amorphous indium gallium oxide with an atomic In:Ga ratio of 1:5, O atom (bonded to 4 Ga at 1.83 to 2.23 Å), quenched sample no. 5, free of defects; r2SCAN (remark: such values missed their lab check; a learned potential made the glass); electric quadrupole coupling constant C_Q of the O-17 nucleus -4.65 MHz; EFG tensor asymmetry 0.60
bare α-Al2O3(0001), surface O atom (bonded to 5 Al; 2.2 Å below the adsorbate-free surface's top heavy atom) beside the adsorbed product of the step CCTBA → CO* + C11H10Co2O5* (CCTBA dissociates at its Co-C bond), coverage 0.73 per nm²; r2SCAN ΔSCF on r2SCAN+rVV10 geometries (remark: its lab check passed, but had no case like this; the product may have lower forms); O 1s core-level binding energy (CLBE, from the surface's pre-adsorption vacuum level, aligned to one measured peak) 535.64 eV; O 1s chemical shift referenced to the substrate's own O 1s line 0.30 eV; ΔBE_initial(O 1s) vs. substrate peak 0.45 eV; relaxation contribution to the O 1s chemical shift with respect to the substrate peak -0.15 eV
amorphous In-Zn oxide (In:Zn = 2:1), In atom (bonded to 5 O at 2.05 to 2.28 Å), defect-free, quenched sample 5; r2SCAN (remark: such values missed their lab check, which had only other elements; a learned potential made the glass); QCC C_Q for In-115 -253 MHz; EFG tensor asymmetry 0.14
O at a subsurface interstitial site of Ru(101̄1), weakest-bound O at 10.6 atoms/nm² (7/cell), most stable subsurface site at depth ≤ 2.15 Å, others still adsorbed; rev-vdW-DF2 (remark: this method missed its lab check on pure metals; a host atom moved far off its site); ΔE vs. O(ads) 2.25 eV
4H-SiC (space group P63mc), Sc on Si's site next to interstitial O, 4H polytype, charge -1, Cs symmetry, local vibrational mode: the highest of 3, an asymmetric C-O-Si stretch; r2SCAN; ν_harm(¹⁸O) − ν_harm(¹⁶O) for isotopic substitution of the defect O -38.8 cm-1; Δν_harm (¹²C→¹³C, one C at 1.41 Å from defect O) -15.9 cm-1
Ir diffusion along the Σ5(210)[001] STGB in fcc Rh; PBEsol (remark: the same calculation in r2SCAN missed its lab check); energy of Ir in the substitutional position above its ground-state configuration there 0.00 eV; energy of the Ir–vacancy complex on Rh sites above the most stable Ir configuration there 1.24 eV; excess energy of interstitial or interstitialcy Ir over the most favorable Ir state there 1.26 eV
zincite (zinc(II) oxide), Al–Cu complex (AlZn–CuZn), charge +1, spin 1/2, about Cs symmetry, nucleus: O with 1 Cu at 1.92 Å and 3 Zn at 1.99 Å, 1.92 Å from the atom with the most spin; r2SCAN on HSE06 geometries; ¹⁷O nuclear quadrupole coupling e²Qq/h -2.19 MHz; spin-up minus spin-down electron count in the atom's Voronoi cell 0.114 electrons
silicon-I, Sb–Te complex (SbSi–TeSi), total spin moment of 1 μB in the +2 charge state and 0 μB in the +1 charge state; HISS (remark: it has rearranged away from the named sites; the pair isn't bound at some charges; such values missed their lab check); reorganization energy in charge state +2, from the optimized geometry of charge state +1 0.61 eV; reorganization energy in charge state +1, from the optimized geometry of charge state +2 0.35 eV
a-In–Ga–Zn–O with cation ratio In:Ga:Zn = 1:1:2, O atom (neighbours Ga at 1.88 Å (which has 5 O), In at 2.04 Å (5 O), In at 2.18 Å (4 O); 3.87 Å from the defect) at an O vacancy with one H 3.1 Å away (charge -1; as H on metal; the missing O was bonded to 1 In, 1 Ga and 2 Zn; the metals nearest to the vacant site are In at 1.7 Å, In at 2.1 Å, Zn at 2.2 Å, Ga at 2.7 Å and Zn at 3.2 Å); r2SCAN (remark: not checked against measurements; a learned potential made the glass; metals trap two of the electrons, and in HSE06 such forms are almost never as stable as charge +1; includes a lasting rearrangement of the glass; without the cell's charged background, about 0.2 eV higher per unit of positive charge; with the core hole its sign may differ); O 1s XPS binding energy shift (initial-state approximation) referenced to the mean of all O sites in the defect-free film -0.40 eV; initial-state O 1s core-level shift (CLS) from the same atom's binding energy in the pristine structure -0.94 eV
amorphous Al3O3N, reaction Al-O + NH3 → Al-NH2 + H-O of one molecule with one Al-O bond, at one 1.86 Å bond picked as typical, with the attacked Al bonded to 5 O and 1 N, and the leaving O to 3 Al at angles of 129° and 140° to the bond; PBE0-D3(BJ) on r2SCAN+rVV10 geometries (remark: not checked against measurements; a learned potential made the glass; other bonds change too; the search is unsure in glasses with a metal; includes a lasting rearrangement of the glass); relative energy ΔE of the reactant complex (free gas + empty glass = 0) 2.08 eV
F-dosed single-layer MoS₂, 5.7 F per nm², recoil ejection of MoF6S2 from the surface, T = 0 K, supercell area 1.40 nm², outward normal recoil of the whole MoF₆S₂ species, with its Mo atom 2.59 Å deeper than the topmost atom and 1 Mo–S bond to the surface; r2SCAN molecular dynamics (remark: not checked against measurements); estimated outward kinetic energy Ek retained by MoF₆S₂ after ejection by a recoil of 0.5506 eV 0.00 eV; estimated outward kinetic energy Ek retained by MoF₆S₂ after ejection by a recoil of 0.8538 eV 0.29 eV
pristine Pt(111) surface, reaction C5H5* + H* → CpH (ligand's removal by adsorbed hydrogen; following CpH → C5H5* + H*), periodic surface cell, 1.07 nm²; rev-vdW-DF2//r2SCAN+rVV10 (remark: not checked against measurements; its electronic state is in doubt); E_rxn to fully separated products 2.28 eV; surface reaction energy excluding product desorption 0.08 eV; energy of desorption of the gaseous product 2.21 eV
quartz (silicon dioxide) (space group #154), C–Zr complex (CO–ZrSi), charge +1, spin 1/2, about C1 symmetry, nucleus: O with 2 Si at 1.60 to 1.61 Å, 3.12 Å from the atom with the most spin; DD-PBE0 on HSE06 geometries (remark: a lower, rearranged state exists); a_iso(¹⁷O) -4.56 MHz; electron–nuclear dipolar coupling constant T for ¹⁷O (A∥ = A_iso + 2T) -1.04 MHz; ¹⁷O nuclear quadrupole coupling e²Qq/h -5.42 MHz; spin-up minus spin-down electron count in the atom's Voronoi cell 0.009 electrons
F- and NH-terminated amorphous Si₃N₄ (4.3 and 4.3 per nm², respectively), O atom (bonded to N of the surface) of reacted O3 (split into O (on N) and O2 (on Si)), adsorbed at an areal density of 0.86/nm²; PBEsol ΔSCF on r2SCAN+rVV10 geometries (remark: not checked against measurements; one small patch, and a learned potential made the glass; the surface is metastable, as it has a lower form; other products may be lower; less sure, as electrons probably drifted into a level that the hole pulls down); chemical shift ΔEb of the oxygen 1s binding energy relative to oxygen bonded to oxygen in O₃ vapour -4.13 eV
the gas-phase dissociation As(NEt2)2(OH)⁻ → As(NEt2)(OH) + NEt2⁻; ωB97M-V//ωB97X-D3(BJ) (remark: not checked against measurements; the ion is at best metastable); ΔE_diss(0 K) 1.26 eV
pristine (1̄11) facet of m-HfO₂, C atom (in C3H9Si; bonded to 3 H and Si; one of 3 alike) of reacted SiMe3F (split into C3H9Si (on O) and F (on Hf)), adsorbed at an areal density of 0.76/nm²; r2SCAN+rVV10 (remark: other products may be lower); bond distance R(C–H) 1.09 Å; bond distance R(C–Si) 1.87 Å; height above the topmost non-hydrogen atom of the adsorbate-free surface 1.9 Å
ZnO (P63mc) with Hf on 6.25% of the Zn sites (2.6×10²¹ cm⁻³), periodic array of neutral dopants, at the undoped r2SCAN lattice, site symmetry 3m, no spin-orbit coupling; r2SCAN (remark: not checked against measurements); theoretical undoped host band gap 1.232 eV
w-aluminum nitride, Zn–H complex (Zn_Al–Hᵢ), total spin moment of 1 μB in the +1 charge state and 0 μB in the 0 charge state; HISS; ΔQ (+1/0) 1.67 amu^½ Å; maximum ionic displacement between the +1 and 0 charge states 0.16 Å
ZrO2 (space group Pca21), Li on Zr's site; HSE06; displacement of Li from the lattice site in charge state +2 0.62 Å; displacement of Li from the lattice site in charge state +1 0.38 Å
bare NiSi (010) substrate (Pnma axes, b < a, c), surface Ni atom (bonded to 3 Si, and to Si of the adsorbate; 0.1 Å below the adsorbate-free surface's top heavy atom) beside intact adsorbed SiH2, adsorbed at an areal density of 0.89/nm²; PBEsol ΔSCF on r2SCAN+rVV10 geometries (remark: its lab check passed, but had no case like this; the thin slab distorts; the surface is metastable, as it has a lower form; its calibration, in a metal, may not carry over; at best metastable, as a reacted form is lower; a bond of the surface opens); BE(Ni 2p3/2) relative to the Fermi edge with single-line experimental calibration 853.00 eV
transition state for B penetration into the Sc-terminated ScSi(010) surface, axes c < a < b, 1.7 B atoms/nm², between its most stable site on the surface and that up to 2.15 Å deep; rev-vdW-DF2; B z-coordinate relative to the top atoms of the clean slab (positive towards vacuum) -0.13 Å; B–Si nearest-neighbour distance 1.91 Å; B–Sc nearest-neighbour distance 2.20 Å; net Bader charge of B -2.11 e
2H-MoTe2 (P63/mmc) with Se on 2.08% of the Te sites (5.4×10²⁰ cm⁻³), bulk layered crystal, periodic array of neutral dopants, at the undoped r2SCAN+rVV10 lattice, no spin-orbit coupling; LAK on r2SCAN+rVV10 geometries (remark: not checked against measurements); energy of the K conduction valley above the CBM, undoped host 0.172 eV; Δ(E_K − E_CBM) of the conduction valley at K on doping -0.018 eV; undoped-host depth of the valence-band extremum at K below the valence-band edge 0.025 eV; change on doping in the depth of the valence valley at K below the valence band edge 0.015 eV
niobium mononitride (space group #187), vacancy-assisted Sb migration, N-site species + V_N pair, chemical-potential range cut off by elemental precipitation or spontaneous vacancies, stability against other compounds not imposed; optB86b-vdW on r2SCAN geometries (remark: the same calculation in r2SCAN missed its lab check; a structure wasn't relaxed in its final electronic state; diffusion in real samples may be far faster); Ea for diffusion, equilibrium cv, Nb-rich 5.43 eV; Ea for diffusion, equilibrium cv, N-rich 8.10 eV
gaseous SiMe2(NEt2), name: (diethylamido)dimethylsilicon; binary-encounter-Bethe (BEB) theory on G0W0 levels//ωB97X-D3(BJ) (remark: not checked against measurements); energy of the electron-impact ionisation cross-section maximum 70 eV